{"formula": "(110) surface of molybdenum, initially bare, with 10.7 hydrogen atoms added per square nanometer", "case": "recoil ejection of MoH from the surface, kick along the outward normal to the group MoH as a whole with ligands that it shared with its neighbours, which has 10 Mo-Mo, 2 Mo-H and 2 H-Mo bonds to the surface and whose Mo lies 1.06 Å below the highest atom, 0.84 nm² cell at 0 K", "xc": "r²SCAN", "avg. Bader charge (bonded H neighbors, pre-kick) [e]": -0.42, "avg. Bader charge (bonded Mo neighbors, pre-kick) [e]": 0.16}